With revPBE+D3(BJ), we obtain for Al₃As₂PO₁₂ (space group C2, #5) (remark: doubtful) a harmonic mean of the directional hole effective masses of 9.274 m_0.